First-principles data

Q: What does r2SCAN+rVV10 give for a tetragonal PrBi$_{2}$O$_{4}$Cl(100) slab in P4/mmm (against: CdTe) (remark: 4f levels left out)?
A: The ionization energy (IE) calculated with a semilocal XC functional is 5.50 eV and the EA (semi-local DFT) is 3.90 eV.

Q: What does r2SCAN+rVV10 give for a tetragonal MgZrN$_{2}$(001) slab in I4$_{1}$/amd (atoms: as cut)?
A: The ionization energy (IE) calculated with a semilocal XC functional is 4.30 eV and the EA (semi-local DFT) is 3.33 eV.